{"compound": "AlN(10-10), with one NH2 on each top Al and one H on each top N", "system": "band of the N-H stretch of weakly hydrogen-bonded NH bonded to Al and Hf (one mode per cell) at the reacting site after the step N-H* + Hf(NMe2)4 → N-Hf(NMe2)3* + HNMe2, 0.9 nm² cell", "method": "DFT-PBEsol", "remark": "the product may have lower forms", "average length of the bonds undergoing the stretching vibration [Å]": 1.035}